Calculated properties

TiNi9Sb2 [P4/mmm], V(Ni)[0] center (site 2 of 4), 48-atom cell | HSE06 hybrid DFT | DOS near E_F (about ±0.4 eV) 0.394 states/eV per atom
CaAu4Al8Si [P4mm], Pt substituting for Au (site 4 of 4), 1 in 8 | AM05 | DOS near E_F (about ±0.4 eV) 0.296 states/eV per atom
Pd5Bi2 [P-1] | N12 | DOS near E_F (about ±0.4 eV) 0.495 states/eV per atom
Sr3MgIn [C2/c] | r2SCAN meta-GGA | DOS near E_F (about ±0.4 eV) 0.689 states/eV per atom
ScPdNi4 [F-43m], Ni(Pd)[0] center, 24-atom cell | r2SCAN meta-GGA | DOS near E_F (about ±0.4 eV) 1.259 states/eV per atom
ZrReSe4 [P-1] | rVV10 | DOS near E_F (about ±0.4 eV) 0.512 states/eV per atom
La4SbTe7 [P-4m2], P(Te) center (site 2 of 5), 1 in 14 | WC | DOS near E_F (about ±0.4 eV) 0.223 states/eV per atom
Pd3Ni4 [R3m] | DFT (PBEsol) | DOS near E_F (about ±0.4 eV) 1.500 states/eV per atom | electron spin polarization in an energy window around E_F -57.72 % | max. atomic spin moment m_s 0.846 Bohr magnetons